Computed values

compound & space group & system & functional & remark & result \\
\hline
NiCuSn2 & P21/m & - & DFT (r2SCAN) & - & volume 17 Å³ per atom \\
AsGaInP & Pmm2 & - & PET-OMAD-S (machine-learned potential) & - & formation enthalpy -0.3 eV atom⁻¹ \\
InV₃ & P4/mmm & cell parameters taken from Nb₃In & HISS & - & electronic DOS in a window of about ±0.2 eV centered on the Fermi energy 0.878 states/eV per atom; Fermi-surface average of v_F 3.829 10⁵ m/s \\
C₁₆H₂₂Br₆F₂As₂Sn & P1̄ & - & HSE06+D3(BJ) & - & calculated E_g (direct) 3.060 eV; hole effective mass (harmonic mean over directions) 4.433 mₑ; G_H 3.05 GPa; Young's modulus E in the Hill approximation 8.18 GPa; Poisson's ratio from the Hill-averaged bulk and shear moduli 0.341 \\
AgCu₈NiPt₂ & P2/m & - & hybrid DFT (HSE06) & - & electronic DOS in a window of about ±0.4 eV centered on the Fermi energy 0.281 states/eV per atom \\
NaRb2Ag3BiSb & R3m & - & DFT (PBEsol) & - & mass per unit volume 5.387 g/cm3; avg. NN distance r_NN 3.002 angstrom; a-axis lattice constant 6.236 angstrom; cell parameter along the c axis 23.30 angstrom; average Na-site bond length (18 nearest neighbors) 4.182 angstrom \\
BeCd₅S₃Se₃ & P3m1 & - & MS1 & - & hole effective mass (harmonic mean over directions) 0.417 mₑ \\
Cl₆InLa & C2/c & cell parameters taken from YInCl₆ & r2SCAN+D3(BJ) & doubtful & hole effective mass (harmonic mean over directions) 2.464 mₑ \\